Simulation summary

At the r²SCAN with HSE06 band edges level, a S vacancy (V_S) in Mg6Se5S (C2/m, no. 12) (remark: further charges may be stable) shows a (2+/+) double donor level above the valence band of 2.10 eV, a (2+/+) double donor level below the conduction band of 0.67 eV, a (+/0) donor level above the valence band of 2.28 eV and a (+/0) donor level below the conduction band of 0.50 eV.

At the r2SCAN level, F-site O next to a Ca vacancy (O_F–V_Ca) in cubic CaF2 (remark: O_F–v_Ca(+1) can rearrange into a lower defect; the host may rearrange around O_F–v_Ca(+1); the host may rearrange around O_F–v_Ca(-1); O_F–v_Ca can rearrange into a lower defect) shows a (+/-) transition level above the valence band of 1.36 eV.

At the r2SCAN level, the AlPt4Si3(001) surface (Pm, no. 6) (terminated by Si over Pt) shows a mean specific surface energy of 1.66 J/m2 and a mean direction-averaged surface stress (tensile positive) of 1.2 N/m.

According to r2SCAN, the NiAs-type TiS(0001) surface (terminated by a half layer of S over Ti) has an azimuthally averaged tensile surface stress of 0.9 N/m.